DFT results

Crystal & Space group & Case & Functional & Remark & Result \\
\hline
La₃CuSiS₇ & P6₃ & Hᵢ, Δμ at the growth limit of lowest defect ΔH_f & r2SCAN with HSE06 band edges & - & energy of defect formation with the Fermi level at the gap centre 1.72 eV \\
La2Ni2In & P4/mbm & (110) surface, ending in half a plane of La over 2 In and, on the other side, ending in half a plane of La over Ni & r2SCAN meta-GGA & - & surface energy γ̄ (mean of top and bottom surfaces) 1.08 J/m^2; mean direction-averaged surface stress (tensile positive) 0.9 N/m \\
HfZr4N4 & I4/m & neutral Zr vacancy, Zr-rich & r2SCAN meta-GGA & - & E_form 3.5 eV \\
4H-SiC & - & interstitial Zn diffusion, q=+2 & r2SCAN meta-GGA & this method missed its lab check & E_m in the (0 0 1) plane 1.33 eV \\
La₃AlO₆ & Cmc2₁ & Mg_La, on the 8b lattice site at 0.19, 0.39, 0.04 & r2SCAN with HSE06 band edges & further charges may be stable & ZPL energy for electron capture by the 0 charge state 4.63 eV; E_rel (e⁻ capture at q = 0) 1.66 eV; mean phonon energy of the q → q − 1 electron-capture transition with q = 0 54 meV; Huang–Rhys factor S (lower bound, electron capture, q = 0) 30.7; classical electron capture barrier for charge state 0 1.32 eV; peak emission energy E_em for electron capture at charge 0 (if radiative) 2.97 eV \\
Ga₂SiSe & I4̄2d & N_Si & HSE06 hybrid DFT & further charges may be stable & (+/-) charge transition level above the VBM 1.35 eV; (+/-) charge transition level below the CBM 0.40 eV \\
ZnS & F-43m & Ge migration by the interstitial mechanism, zinc-blende, charge 0 & r2SCAN meta-GGA & - & 3D migration barrier 0.71 eV \\
CaCuSF & P4/nmm & Hᵢ & r2SCAN with HSE06 band edges & - & (+/0) charge transition level above the VBM 1.21 eV; (+/0) charge transition level below the CBM 1.69 eV; (0/-) charge transition level above the VBM 1.57 eV; (0/-) charge transition level below the CBM 1.32 eV \\
Cu₂NiSiO₅ & C2/m & - & r2SCAN+U & - & volume per atom 11 A^3/atom \\
HfS2 & Fd-3m & interstitial Li, in the growth that favours it most & r2SCAN with HSE06 band edges & Its formation energy is below zero at every Fermi level, so either the crystal takes up this defect in bulk, or a competing phase that would limit it isn't listed & formation energy in the +1 charge state with the Fermi level at the valence band maximum -1.89 eV; formation energy in the 0 charge state with the Fermi level at the valence band maximum -0.46 eV \\
monoclinic ZrO₂ & P2₁/c & Ti_Zr–Sc_Zr pair & r2SCAN meta-GGA & - & lowest energy found at a separation of 4.56 Å relative to the nearest-neighbor pair (charge state -1) 0.08 eV \\
melilite-type Ba₂CoSi₂O₇ & - & neutral Vac_Si, in the silicon-rich limit & r2SCAN+U & - & E_form 11.7 eV \\
LaPd₂Ge & Pnma & (0 1 0) surface plane, Pd-terminated, with LaGe beneath & r2SCAN meta-GGA & - & outward displacement of the outermost Pd atoms relative to the slab centre -0.21 Å \\
cubic Y₂O₃ & - & Si_Y–Al_Y pair & HSE06 hybrid DFT & - & defect magnetic moment μ in the q = +2 state 1 Bohr magnetons; defect magnetic moment μ in the q = +1 state 0 Bohr magnetons; defect magnetic moment μ in the q = -1 state 0 Bohr magnetons \\
VₓLu₁₋ₓB₂ (x = 0.25) & P6/mmm & randomly mixed alloy & r2SCAN meta-GGA & - & average vanadium–boron nearest-neighbour (NN) separation 2.50 Å; average lutetium–boron nearest-neighbour (NN) separation 2.56 Å \\
LiAsSe₂ & Cc & Sn_As & r2SCAN with HSE06 band edges & - & zero-phonon line for hole capture in charge state -1 0.70 eV; E_rel (h⁺ capture at q = -1) 0.18 eV; mean energy of the phonons coupled to hole capture by a centre of charge -1 17 meV; lower limit of the Huang-Rhys parameter for hole capture at q = -1 10.5; classical barrier height E_b for nonradiative h⁺ capture at q = -1 0.37 eV; peak emission energy E_em for hole capture at charge -1 (if radiative) 0.52 eV \\
Ca₃Al₂Si₃O₁₂ & Ia3̄d & F_O, Δμ at the growth limit of lowest defect ΔH_f & r2SCAN with HSE06 band edges & - & formation energy in the +1 charge state with the Fermi level at the valence band maximum -3.01 eV; formation energy in the 0 charge state with the Fermi level at the valence band maximum 2.95 eV; formation energy in the -1 charge state with the Fermi level at the valence band maximum 8.21 eV \\
SbO(SO4) & P-1 & (001) surface, ending in half a plane of Sb over O & r2SCAN meta-GGA & - & γ_surf 0.2 J/m^2 \\
ZrAl8C7 & R-3m & dilute Si solute & r2SCAN meta-GGA & it replaces Al; with a chemical potential of -0.39 eV for the replaced atom & solution enthalpy referenced to the pure solute element -1.14 eV \\
GaNbO4 & C2/m & self-trapped electron & r2SCAN meta-GGA & - & E_ST 0.35 eV; energy level below the conduction band minimum 1.29 eV; distortion energy E_dist 0.94 eV; hopping barrier 0.19 eV \\
Na3SbO3 & I-43m & Te on Sb's site & DD-RSH-CAM & - & (+/0) charge transition level above the VBM 3.96 eV; (+/0) charge transition level below the CBM 1.51 eV; (0/-) charge transition level above the VBM 4.83 eV; (0/-) charge transition level below the CBM 0.65 eV; (-/2-) charge transition level above the VBM 5.21 eV; (-/2-) charge transition level below the CBM 0.27 eV \\
CaAs₂O₆ & P3̄1m & Si_As, Δμ at the growth limit of lowest defect ΔH_f & r2SCAN with HSE06 band edges & further charges may be stable & energy of defect formation with the Fermi level at the gap centre 1.10 eV \\
sapphire (Al₂O₃) & - & C_Al & HSE06 hybrid DFT & - & zero-phonon line for hole capture in charge state 0 4.68 eV; E_rel (h⁺ capture at q = 0) 2.16 eV; mean energy of the phonons coupled to hole capture by a centre of charge 0 93 meV; lower limit of the Huang-Rhys parameter for hole capture at q = 0 23.2; classical barrier height E_b for nonradiative h⁺ capture at q = 0 0.73 eV; peak emission energy E_em for hole capture at charge 0 (if radiative) 2.52 eV \\
Cr₂P₅O₁₆ & P2/c & - & r2SCAN meta-GGA & - & local magnetic moment on Cr 2.07 Bohr magnetons \\
CaLaBiFeO₆ & Pc & (0 0 1) surface plane, terminated by 2 O, with BiFe beneath and, on the other side, O-terminated, with CaLa beneath & r2SCAN meta-GGA & - & surface energy γ̄ (mean of top and bottom surfaces) 0.79 J/m^2; mean direction-averaged surface stress (tensile positive) 1.0 N/m \\
ErW(CN)8·4H2O & P4/nmm & - & HSE06 hybrid DFT & 4f levels left out & calculated monolayer band gap 1.98 eV \\
CsLa(SO₄)₂ & P2₁/c & (1 0 0) surface plane, Cs-terminated, with 2 O beneath, from the bulk band edges & HSE06 hybrid DFT & - & ionisation energy 6.8 eV \\
wurtzite AlN & - & Sc_Al–Mg_Al pair & PBE0 & - & (0/-) charge transition level above the VBM 1.06 eV \\
PrYbSe₃ & Cmcm & (0 0 1) surface plane, Se-terminated, with Yb beneath & r2SCAN+rVV10 & - & work function φ 5.6 eV \\
BaAg2SnSe4 & I222 & N on Se's site & r2SCAN+rVV10 with HSE06 band edges & - & (0/-) charge transition level above the VBM 0.03 eV; (0/-) charge transition level below the CBM 0.83 eV \\
Na₅Pr₄Si₄O₁₆F & I4̄ & Vac_F & r2SCAN with HSE06 band edges & - & N_unpaired (q = +1) 0.00; N_unpaired (q = 0) 1; N_unpaired (q = -1) 0.00 \\
ZnBeSi₂N₄ & I4̄ & Vac_N & r2SCAN with HSE06 band edges & further charges may be stable & (3+/+) charge transition level above the VBM 0.67 eV; (3+/+) charge transition level below the CBM 4.12 eV; (+/0) charge transition level above the VBM 3.75 eV; (+/0) charge transition level below the CBM 1.04 eV; (0/-) charge transition level above the VBM 4.49 eV; (0/-) charge transition level below the CBM 0.29 eV \\